DFT results

orthorhombic GeSi11 (Pmm2), neutral vacant silicon site (site 3 of 7), 24-atom cell | DFT (LDA) | calculated ε(lowest unoccupied) − ε(highest occupied): 0.000 eV
monoclinic InGaAl2As2Sb2 (Pm), under +1.2% of biaxial strain in the (001) plane (on the ordered crystal's own axes) | TPSS | calculated ε(lowest unoccupied) − ε(highest occupied): 0.000 eV
tetragonal Cu2CdSiSe4 (I-4), thallium incorporated on the cadmium sublattice, 1 in 4 | DFT-PBE | calculated ε(lowest unoccupied) − ε(highest occupied): 0.000 eV
trigonal Mo4S3Se5 (P3m1), phosphorus incorporated on the selenium sublattice (site 5 of 5), 20% P | DFT (LDA) | calculated ε(lowest unoccupied) − ε(highest occupied): 0.000 eV
trigonal GaAlSb2 (P3m1), neutral vacant antimony site (site 1 of 6), 36-atom cell | DFT-PBE | calculated ε(lowest unoccupied) − ε(highest occupied): 0.000 eV
trigonal SnSiGe2 (P3m1), neutral germanium-on-tin antisite (site 2 of 3), 36-atom cell | DFT-r2SCAN | calculated ε(lowest unoccupied) − ε(highest occupied): 0.000 eV
In4Ga3AlN8 (Cm), neutral In vacancy (site 1 of 4), 32-atom cell | DFT (LDA) | calculated ε(lowest unoccupied) − ε(highest occupied): 0.000 eV
rhombohedral SnSb2Te4 (R-3m) | DFT-PBEsol | calculated ε(lowest unoccupied) − ε(highest occupied): 0.051 eV